Simulation summary

* the gas-phase dissociation Sb(OH)2 → Sb(OH) + OH: r²SCAN-D4//ωB97X-D3(BJ) (remark: not checked against measurements) BDE(0 K) 3.33 eV
* H atom loss from gaseous MoH3 to form MoH2: CCSD(T)//ωB97X-D3(BJ) (remark: not checked against measurements) BDE(0 K) 2.42 eV
* O atom loss from gaseous ReO2F3 to form ReOF3: B2GP-PLYP-D3(BJ)//ωB97X-D3(BJ) (remark: not checked against measurements) BDE(0 K) 6.04 eV
* gas-phase dissociation Zr(MeCp)Me → Zr(MeCp) + CH3: PBE0-D3(BJ)//ωB97X-D3(BJ) (remark: not checked against measurements; a ground state's spin is unsure) BDE(0 K) 2.95 eV
* the gas-phase dissociation SnMe2(OMe)2 → SnMe(OMe)2 + CH3: ωB97M-V//ωB97X-D3(BJ) (remark: not checked against measurements) BDE(0 K) 2.91 eV
* the gas-phase dissociation TiCl3(OtBu) → TiCl3 + OtBu: PBE0-D3(BJ)//ωB97X-D3(BJ) (remark: not checked against measurements) BDE(0 K) 4.10 eV
* gas-phase dissociation GeCl4(PMe3) → GeCl4 + PMe3: PBE0-D3(BJ)//ωB97X-D3(BJ) (remark: not checked against measurements) BDE(0 K) 0.53 eV
* Br atom loss from gaseous SnF2Br2 to form SnF2Br: B2GP-PLYP-D3(BJ)//ωB97X-D3(BJ) (remark: not checked against measurements) BDE(0 K) 3.00 eV
* gas-phase dissociation HfCl2(NMe2) → HfCl(NMe2) + Cl: B2GP-PLYP-D3(BJ)//ωB97X-D3(BJ) (remark: not checked against measurements; the spin-orbit correction may lower a closed shell slightly too much) BDE(0 K) 5.21 eV
* gas-phase dissociation Rh(EtCp) → Rh + EtCp: ωB97M-V//ωB97X-D3(BJ) (remark: not checked against measurements; a ground state's spin is unsure; an atom's spin-orbit lowering may be too small) BDE(0 K) 3.22 eV
* the gas-phase dissociation SnFI → SnF + I: PBE0-D3(BJ)//ωB97X-D3(BJ) (remark: not checked against measurements) BDE(0 K) 2.84 eV
* the gas-phase dissociation CuCl(OH) → Cu(OH) + Cl: r²SCAN-D4//ωB97X-D3(BJ) (remark: not checked against measurements; the double hybrid and the other functionals disagree) BDE(0 K) 3.65 eV